Formula, System, Theory, Remark, Result
Sb_5 on α-cristobalite SiO2(101) with 4.9 F/nm², most stable flat-lying geometry, r2SCAN+rVV10, the flat form isn't level, "minimum Sb–Sb distance within the cluster 2.66 angstrom; nearest-neighbour distance to surface F 3.47 angstrom; Bader net charge on the supported cluster (positive = electron-deficient) 0.11 e; cluster-projected net spin moment, Hirshfeld scheme 1.0 μB; E_adh (vs. isolated cluster at its as-adsorbed geometry, positive if bound) 0.53 eV"
S diffusion along the coincidence interface of Cu(111) with β-Si3N4(0001), "9:1 lattice match, 0° rotation, strains of -0.3% and -0.3% in Si3N4", r2SCAN meta-GGA, this method missed its lab check; an idealized interface, "relative energy of substitutional S, referenced to the most stable S state there 0.00 eV; energy of the S_Cu–v_Cu pair above the most favourable S configuration there 0.01 eV; relative energy of the S interstitial or interstitialcy, referenced to the most stable S state there 0.26 eV"
GaN, "N_{Ga} center, charge +2, atom: N with 3 Ga at 1.86 to 1.88 Å, 2.7 Å from the defect", r2SCAN meta-GGA, -, net Bader charge on N in the ground state -1.58 e; defect-induced change in the Bader charge on nitrogen 0.03 e
layered hexagonal (held flat) AlN with Y on 16.7% of the cation sites, "clamped to the wurtzite phase's (0001) plane at +1% biaxial strain, one quasi-random Al40Y8N48 cell", DFT-LDA, not checked against measurements, unit-cell dimension a 3.238 angstrom; c 4.519 angstrom